{"formula": "CaPtBi", "sg": "#216", "xc": "r2SCAN+rVV10", "avg. Bader charge (Ca) [e]": 1.39, "avg. Bader charge (Pt) [e]": -1.33, "avg. Bader charge (Bi) [e]": -0.06}
{"formula": "Ag3Au8In", "sg": "#10", "xc": "r2SCAN meta-GGA", "interband contribution to ε2 at 0.5 eV": 84, "interband contribution to ε2 at 0.75 eV": 33, "interband contribution to ε2 at 1 eV": 15, "interband contribution to ε2 at 1.25 eV": 8.3, "interband contribution to ε2 at 1.5 eV": 6.0, "interband contribution to ε2 at 2 eV": 3.8}
{"formula": "Y3Ag2Si4", "sg": "#12", "xc": "r2SCAN meta-GGA", "mean interband ε″ (800–2500 nm)": 27}
{"formula": "BaSbF6", "sg": "#12", "xc": "r2SCAN meta-GGA", "me* (8° from [100]) [m0]": 22, "effective electron mass in the b direction [m0]": 22, "effective electron mass at 8° to the ab-plane normal [m0]": 23}